Simulation summary

HSE06 predicts that a neutral Zn self-interstitial (Zn_i) in rhombohedral intermetallic Ca2MgZn3 (R-3m, no. 166) (24-atom supercell, referenced to the pure elements) (remark: doubtful: it includes the strain energy of another functional's geometry) has an E_form of 0.34 eV.
HSE06 gives a neutral vacancy on the Nb sublattice (VNb) in tetragonal intermetallic Ti3Nb2 (I4/mmm, no. 139) (25-atom simulation cell, Nb-rich chemical potentials) (remark: doubtful: it includes the strain energy of another functional's geometry) an E_form of 0.72 eV.
PET-MAD-S 1.6 (machine-learned potential) gives a neutral Y interstitial in La2YGaN (P4/mmm) (30-atom cell, from the pure elements) (remark: doubtful: the cell's symmetry or starting geometry may have kept it from a lower structure) an E_form of 3.25 eV.
HSE06 predicts that a neutral F self-interstitial (F_i) in trigonal CsHgAlF6 (cesium mercury aluminum fluoride) (P312, no. 149) (27-atom supercell, referenced to the pure elements) (remark: doubtful: it includes the strain energy of another functional's geometry) has an E_form of 0.84 eV.
LDA predicts that a neutral vacancy on the Mg sublattice (VMg) in trigonal CaMgGe (calcium magnesium germanide) (P31m, no. 157) (27-atom supercell, referenced to the pure elements) (remark: doubtful: it includes the strain energy of another functional's geometry) has an E_form of 1.77 eV.
PET-OMat-S+D3(BJ) (machine-learned potential) gives a neutral Br interstitial in Ca2HgBr6 (C2/m) (27-atom cell, from the pure elements) an E_form of 0.81 eV.
r2SCAN+D3(BJ)-ATM+SOC predicts that a neutral vacancy on the W sublattice (VW) (next to 3 C and 3 N) in trigonal TiWCN (P3, no. 143) (36-atom supercell, referenced to the pure elements) (remark: doubtful: it includes the strain energy of another functional's geometry) has an E_form of 6.20 eV.
r2SCAN gives a neutral P self-interstitial (P_i) in rhombohedral Sr2Pt6BP (R-3m, no. 166) (30-atom supercell, referenced to the pure elements) an E_form of 0.64 eV.
PBEsol gives a neutral vacancy on the Ge sublattice (VGe) in cubic TiPdGe (titanium palladium germanide) (F-43m, no. 216) (48-atom supercell, referenced to the pure elements) an E_form of 4.22 eV.
BEEF-vdW predicts that the neutral B interstitial (B_i) in tetragonal intermetallic Ca2Au3Zn4Sn (P-4m2, no. 115) (30-atom supercell, referenced to the pure elements) (remark: doubtful: it includes the strain energy of another functional's geometry) has an E_form of 2.17 eV.
r2SCAN+SOC predicts that neutral antisite P on the Ga sublattice (PGa) in orthorhombic InGaB2P4 (Amm2, no. 38) (32-atom supercell, referenced to the pure elements) (remark: doubtful: it includes the strain energy of another functional's geometry) has an E_form of 2.58 eV.
r2SCAN-L predicts that neutral antisite Ru on the Ir sublattice (RuIr) in rhombohedral RuIr3O8 (ruthenium iridium oxide) (R-3, no. 148) (24-atom supercell, referenced to the pure elements) (remark: doubtful: it includes the strain energy of another functional's geometry) has an E_form of -1.02 eV.
r2SCAN predicts that neutral antisite Zn on the Ge sublattice (ZnGe) in tetragonal Zn2SiGeP4 (I-4, no. 82) (40-atom supercell, referenced to the pure elements) has an E_form of 1.31 eV.
optB88-vdW predicts that the neutral O interstitial (O_i) in monoclinic intermetallic La3Ru2Zn9 (C2/m, no. 12) (28-atom supercell, referenced to the pure elements) (remark: doubtful: it includes the strain energy of another functional's geometry) has an E_form of -3.89 eV.
HSE06 predicts that a neutral Sn-on-Si antisite (site 5 of 7) in Si7GeSn6 (Imm2) (28-atom cell, from the pure elements) (remark: doubtful: it includes the strain energy of another functional's geometry) has an E_form of 0.08 eV.
HSE06 gives a neutral In-on-Bi antisite in InBi (I4/m) (24-atom cell, In-rich) (remark: doubtful: it includes the strain energy of another functional's geometry) an E_form of 0.18 eV.